Computed values

MnWTa$_{2}$ (No. 51)
functional: r²SCAN
Ta 5d electron count per atom (filled states): 4.0
tantalum 5d band centre (filled states only, Fermi level at zero): -2.48 eV
W 5d electron count per atom (filled states): 5.0
tungsten 5d band centre (filled states only, Fermi level at zero): -2.28 eV
Mn 3d electron count per atom (filled states): 5.9
manganese 3d band centre (filled states only, Fermi level at zero): -1.70 eV